First-principles data

formula, case, functional, remark, result
pristine (100) face of TiN, "ordered monolayer of the carboxylic acid C13H23F3O2 (R-COOH → RCOO* + ½ H2, R = 12,12,12-trifluorododecyl), molecules packed at 3.2 per nm², 2 to a cell", r2SCAN+rVV10 on rev-vdW-DF2 geometries, not checked against measurements, "per-molecule reaction energy ΔE_r (from the uncoated surface and gaseous reactant, ΔE_r < 0 favorable) -3.43 eV; work function of the surface without the monolayer 2.79 eV"
(0001) face of bare cobalt, "ordered monolayer of the phosphonic acid C18H39O3P (R-PO(OH)2 → RPO3H* + ½ H2, R = octadecyl), molecules packed at 3.81 per nm², 1 to a cell", rev-vdW-DF2, not checked against measurements, "per-molecule reaction energy ΔE_r (from the uncoated surface and gaseous reactant, ΔE_r < 0 favorable) -3.04 eV; reaction energy per unit area relative to the uncoated surface and gas-phase molecules (negative = favorable) -11.6 eV/nm²; work function of the surface without the monolayer 5.23 eV"